First-principles data

Formula; Symmetry; Case; Method; Remark; Result
TaPt(101) slab; P4/mmm, No. 123; 9.2 Å thick; DFT-HSE06; -; density of states within about 0.2 eV of the Fermi energy 0.608 states/eV per atom
IrZn2Ge(0001) slab; P63/mmc, No. 194; 8.2 Å thick; LDA+SOC; -; density of states within about 0.2 eV of the Fermi energy 0.246 states/eV per atom
Ti2CO; -; (110) film, about 8 Å thick; rev-vdW-DF2; -; density of states within about 0.2 eV of the Fermi energy 0.491 states/eV per atom
Y3PdAl3Si2; -; (10-10) film, about 12 Å thick (on the ordered crystal's own axes), with Lu for the outermost Y; DFT-r2SCAN; -; density of states within about 0.2 eV of the Fermi energy 0.262 states/eV per atom
Sr2LaTe3; -; (11-20) film, about 9 Å thick ({110} on the underlying cubic axes), with Ca for the outermost Sr; DFT-r2SCAN; -; density of states within about 0.2 eV of the Fermi energy 0.369 states/eV per atom
TiCo2Al2(110) slab; I4mm, No. 107; 11.9 Å thick; DFT-HSE06; -; density of states within about 0.2 eV of the Fermi energy 0.411 states/eV per atom
CoPtCu4; P-3m1, No. 164; -; DFT-r2SCAN; -; "density of states within about 0.2 eV of the Fermi energy 0.446 states/eV per atom; degree of spin polarisation around EF -31.94 %; maximum local spin moment 2.006 Bohr magnetons"
SrZnIn2Sn; I4mm, No. 107; -; BEEF-vdW; -; density of states within about 0.2 eV of the Fermi energy 0.261 states/eV per atom
Ag2ClF2; Fddd; -; DFT-PBEsol; -; density of states within about 0.2 eV of the Fermi energy 0.607 states/eV per atom
CrRu5Al4; P4/mmm, No. 123; -; AM05; -; "density of states within about 0.2 eV of the Fermi energy 0.757 states/eV per atom; degree of spin polarisation around EF 17.21 %; maximum local spin moment 1.231 Bohr magnetons"
ZrIr4Sn6(001) slab; I-42m, No. 121; 4.8 Å thick; DFT (LDA); -; density of states within about 0.2 eV of the Fermi energy 0.613 states/eV per atom
Nb2Pt; I4/mcm; (101) surface, 12.0 Å film; r2SCAN+D3(BJ)-ATM+SOC; -; density of states within about 0.2 eV of the Fermi energy 0.960 states/eV per atom
Mg2ScZn; P4mm; (110) surface, 13.3 Å film; HSEsol; -; density of states within about 0.2 eV of the Fermi energy 0.490 states/eV per atom
V4ZnAlC2; P-6m2; -; DFT-PBEsol; -; "density of states within about 0.2 eV of the Fermi energy 0.565 states/eV per atom; Hill-averaged shear modulus GH 123.1 GPa; VRH Young's modulus 300.2 GPa; C11 355.7 GPa; C12 80.71 GPa; C13 107.7 GPa"
BaZnSn2(001) slab; Cmcm, No. 63; 7.1 Å thick; DFT-HSE06; doubtful; density of states within about 0.2 eV of the Fermi energy 0.439 states/eV per atom
TiMn2Ga5(100) slab; I4/mmm, No. 139; 9.5 Å thick; DFT-HSE06; -; "density of states within about 0.2 eV of the Fermi energy 0.290 states/eV per atom; degree of spin polarisation around EF 1.30 %; maximum local spin moment 4.031 Bohr magnetons"
MnPtGe(11-20) slab; P-6m2, No. 187; 6.4 Å thick; DFT-r2SCAN; -; "density of states within about 0.2 eV of the Fermi energy 0.454 states/eV per atom; degree of spin polarisation around EF -0.10 %; maximum local spin moment 4.140 Bohr magnetons"
TiVAs; P4/nmm; (100) surface, 5.3 Å film; DFT-PBEsol; -; density of states within about 0.2 eV of the Fermi energy 1.014 states/eV per atom
AgAl; -; thin (100)-oriented layer, thickness ≈ 9 Å, indexed as {110} in the underlying cubic cell, Sn substituted for the outermost Al; vdW-DF2; doubtful; density of states within about 0.2 eV of the Fermi energy 0.340 states/eV per atom
Au3Cu2Zn3(10-10) slab; P-62m, No. 189; 12.1 Å thick; DFT (LDA); -; density of states within about 0.2 eV of the Fermi energy 0.304 states/eV per atom
SrSc4Zn5; P4/mmm; (110) surface, 9.6 Å film; DFT-PBEsol; -; density of states within about 0.2 eV of the Fermi energy 1.024 states/eV per atom
In2GaTe2Se; Imm2, No. 44; -; MS-PBEl; -; density of states within about 0.2 eV of the Fermi energy 0.398 states/eV per atom
SrMgZn(100) slab; P4/nmm, No. 129; 9.0 Å thick; HSE03; doubtful; density of states within about 0.2 eV of the Fermi energy 0.698 states/eV per atom
Ni3Ge2; R-3m; -; DFT-HSE06; -; density of states within about 0.2 eV of the Fermi energy 0.412 states/eV per atom